We ran DFT (PBEsol) on tin replacing gold at the 60-degree (1/2)⟨110⟩ dislocation in Au (gold) (Fm3̄m) (Burgers vector 1/2⟨110⟩, line along ⟨110⟩, glide plane (111), one defect per 8.7 Å of line) and found that its distance between Sn and its closest neighboring atom at the core is 2.82 Å, its Löwdin charge on Sn at the dislocation core is -0.66 e, its lowest-energy site to core center distance is 5.2 Å and its percentage excess in Voronoi volume at its preferred site in the pristine core is 4.1 %.